DFT results

Task: estimate the r²SCAN result for HgMoO₄ (space group No. 15).
Answer: magnetization M 0.00 Bohr magnetons per atom

Task: estimate the r²SCAN result for Bi₃InTa₄O₁₆ (space group No. 1).
Answer: magnetization M 0.00 Bohr magnetons per atom

Task: estimate the r²SCAN+U result for MnGaGeO₅ (space group No. 58).
Answer: magnetization M 0.00 Bohr magnetons per atom

Q: What does r²SCAN give for Pd₅Te₂ (space group No. 15)?
A: The magnetization M is 0.00 Bohr magnetons per atom.